DFT results

AgAlO2 (P63/mmc), (11-20) surface, 5.8 Å film by PBEsol → mean distance to the nearest neighbour 1.869 Å, distance between the film's outermost nuclei 4.480 Å, shortest distance between two atoms 1.768 Å
1T-NiTe2, (10-10) slab, 13.3 Å slab by PBEsol → mean distance to the nearest neighbour 2.511 Å, distance between the film's outermost nuclei 11.86 Å, shortest distance between two atoms 2.489 Å
α-SnO, free-standing 2D crystal, 4-layer stack by PBE+D3(BJ) → mean distance to the nearest neighbour 2.246 Å, height between the outermost atoms 16.66 Å, mean spacing of the layers 4.773 Å
orthorhombic Ta3CN2 (Amm2, #38), (0 1 0) slab, 4.6 Å slab by PBE → mean distance to the nearest neighbour 2.026 Å, distance between the film's outermost nuclei 3.511 Å, shortest distance between two atoms 1.999 Å